O vacancy with extra NH, near the a-Al2O3/a-InGaZnO4 interface, a-InGaZnO4 side of interface 1, d = 0.2 Å; DFT-r2SCAN (remark: one site in one model; a lower structure may be missing; the passivant doesn't stay bonded at the defect; includes a wider rearrangement of the stack; an unsure charge correction; not checked against measurements); passivation reaction energy (negative if exothermic) exchanging atoms with N2 molecules and H2 molecules (Fermi level at mid-gap of amorphous InGaZnO4): 0.58 eV